DFT results

crystal  functional  remark  result
H diffusion along the Σ9 (221)[1-10] symmetric tilt grain boundary in fcc Rh  DFT-PBEsol  the same calculation in r2SCAN missed its lab check  migration barrier of the interstitial H (along [1-10]) 0.11 eV; migration barrier of the interstitial H (along [11-4]) 0.68 eV
H diffusion in bulk hcp Ru  RPBE  the same calculation in r2SCAN missed its lab check  migration barrier of the interstitial H 0.49 eV